Simulation summary

We ran r2SCAN+D3(BJ)-ATM on the Rh_Sc defect in AlScO3 perovskite (on 1 of 8 sublattice sites) (remark: doubtful: it includes the strain energy of another functional's geometry) and found that its energy of substitution is 8.7 eV.
We ran SevenNet-l3i5 (machine-learned potential) on the Zr_Sc defect in Sc2Si3 in Fdd2 (on 1 of 12 sublattice sites) and found that its energy of substitution is -0.3 eV.
When the S_N defect (next to 3 Hf and 3 Zr) in ZrHf3C3N in Cm (on 1 of 6 sublattice sites) is calculated with r2SCAN (remark: doubtful), the energy of substitution is 1.6 eV.
When the Sn_Zn defect in ZnCu2Sc3 in P4/mmm (on 1 of 4 sublattice sites) is calculated with PET-OMat-S (machine-learned potential), the energy of substitution is -0.5 eV.
When the Au_Ni defect in AlNiPdHf in P63mc (on 1 of 8 sublattice sites) is calculated with PBEsol, the energy of substitution is 0.0 eV.
When In substituting for Bi in LaCu2BiO2Se2 in P4mm (1 in 4) is calculated with LDA (remark: doubtful: it includes the strain energy of another functional's geometry), the energy of substitution is -0.1 eV.
When the Sc_Ti defect in Ti2MgO5 in C2/c (on 1 of 12 sublattice sites) is calculated with PBEsol, the energy of substitution is 1.6 eV.
We ran PET-OMAD-S (machine-learned potential) on the P_Te defect in Al2CuAgTe4 in I-4 (on 1 of 16 sublattice sites) and found that its energy of substitution is 0.2 eV.